Simulation summary

formula	case	theory	remark	frequency of the a-polarised soft phonon [1/cm]	wavenumber of the soft transverse optical phonon polarised along b [1/cm]	soft-mode frequency along the c axis [1/cm]	fraction of the a-axis ionic permittivity due to the soft mode	fractional soft-mode contribution to ε_ion along b	ratio of the soft-mode dielectric strength to the ionic permittivity along c
rutile TiO2 with 1 Ca for Ti and 2 Ta for Ti in 8 formula units	lowest arrangement found, stress-free, space group Cm, the ideal rutile cell's axes a ≤ b	PBEsol	the same calculation in r2SCAN+rVV10 missed its lab check; the cell is polar, so this may be a frozen ferroelectric's response; undoped rutile TiO2 comes out much too soft	55	55	55	0.24	0.24	0.13
anatase-type TiO₂ with Ti-site co-doping by 1 La and 1 Sb per 8 formula units	most favorable arrangement found, P1 symmetry, no external stress, a ≤ b in the ideal anatase frame	r2SCAN+rVV10	this method missed its lab check; the cell is polar, so this may be a frozen ferroelectric's response	253	37	242	0.13	0.39	0.10
perovskite (CaTiO₃)_8 containing 1 substitutional Hf at Ti positions	stress-free, space group P1, pseudocubic axes a ≤ b ≤ c	r2SCAN+rVV10	this method missed its lab check; functionals disagree on how polar it is; the cell is polar, so this may be a frozen ferroelectric's response	82	86	82	0.30	0.29	0.17
rutile phase of TiO₂	(110) film at +1% biaxial strain, space group Imma, the ideal rutile cell's axes a ≤ b	r2SCAN+rVV10	this method missed its lab check; its symmetry isn't settled; r2SCAN+rVV10 missed a lab check of how strain shifts anatase's soft mode; undoped rutile TiO2 comes out much too soft	84	84	58	0.32	0.32	0.59
perovskite SrTiO3 with 1 La for Sr and 1 Al for Ti in 4 formula units	lowest arrangement found, (001) film at -1% biaxial strain, space group P2, pseudocubic axes a ≤ b	PBEsol	the same calculation in r2SCAN+rVV10 missed its lab check; for one orientation of the dopants; r2SCAN+rVV10 missed a lab check of how strain shifts anatase's soft mode; omits the quantum motion that keeps real SrTiO3 non-polar	92	42	144	0.13	0.31	0.41
(001)-oriented SrTiO₃/LaAlO₃ perovskite superlattice	period of 2 + 2 cation planes, relaxed to zero stress, P4bm symmetry, axes apc ≤ bpc	LDA	the same calculation in r2SCAN+rVV10 missed its lab check; omits the quantum motion that keeps real SrTiO3 non-polar	156	156	142	0.34	0.34	0.32
anatase-type TiO₂ with Ti-site co-doping by 1 Al and 1 Sb per 16 formula units	Pmm2 symmetry, lowest in energy of the configurations tested, relaxed at zero stress, axes as in ideal anatase (a ≤ b)	r2SCAN+rVV10	this method missed its lab check	260	210	326	0.59	0.20	0.20
Ruddlesden-Popper phase Sr₃Ti₂O₇ with 1 Al-for-Ti and 1 Nb-for-Ti substitutions per 2 formula units	lowest arrangement found, stress-free, space group Amm2, the ideal Ruddlesden-Popper cell's axes a ≤ b	PBEsol	the same calculation in r2SCAN+rVV10 missed its lab check	131	131	189	0.17	0.17	0.31